Calculations on an O atom (bonded to 2 In and 2 Zn; 3.50 Å from the defect) at interstitial H (charge -1; as a hydroxyl; nearest metals Zn at 2.3 Å, Zn at 2.4 Å, In at 2.8 Å, Zn at 3.0 Å and In at 3.0 Å) in amorphous indium zinc oxide with an atomic In:Zn ratio of 1:2 with r2SCAN meta-GGA (remark: such values missed their lab check; a learned potential made the glass; it may ionize in a larger cell; metals trap two of the electrons, and in HSE06 such forms are almost never as stable as charge +1; the sign means little, as η is near 1) yield a C_Q (e²qQ/h) of ¹⁷O of 2.27 MHz and an asymmetry parameter η of the electric field gradient tensor of 0.93.